Simulation summary

HSE06 run on Sr2Sn (#62) finished: calculated band-gap energy = 0.59 eV
r2SCAN run on MgHgGeS4 (#82) finished: cell volume per atom = 23.4 A^3/atom
r2SCAN+rVV10 run on Y2NiBr (#62) finished: ΔE_f = -0.88 eV/atom
VASP (PBEsol with hybrid band edges) run on MoS2:As (N_As = 10^18.35 cm⁻³, T_growth = 675 °C, anion share = 1) finished: common logarithm of the number of holes per cubic centimeter = 17.15, acceptor depth = 0.196 eV, chemical-potential supersaturation = 1.34 eV
HSE (33% exact exchange) defect energies in mass action run on SnSe, doped with 10^20.42 cm⁻³ Na, grown at 700 °C with anion share 1 finished: common logarithm of the number of holes per cubic centimeter = 20.41, log₁₀ of the concentration of compensating charges in cm⁻³ = 18.48, chemical-potential supersaturation = 0.145 eV
r2SCAN run on Cs2LiVO4 (Cmc21) finished: theoretical density = 4.26 g/cm3, energy relative to competing phases = -29 meV atom⁻¹, cohesion energy = 4.82 eV/atom
r2SCAN run on Pt5SbP (#123), (001) surface plane finished: surface energy = 0.54 J/m2
r2SCAN run on NaIr2P2 (#139), (001) surface plane, different surface termination finished: surface energy = 0.43 J/m2